DFT results

Calculations on the reaction O-H* + Mo(PhEt)2 → O-Mo(PhEt)(PhEt·H)* (Mo(PhEt)2 = bis(ethylbenzene)molybdenum) on β-Si3N4(0001) surface with OH and NH densities of 6.0 and 6.0 nm⁻², respectively (supercell area of 1.50 nm²) with r2SCAN+rVV10 (remark: the slab has a lower form) yield a length of the new H-C bond in the product of 1.09 Å and a length of the new Mo-O bond in the product of 2.28 Å.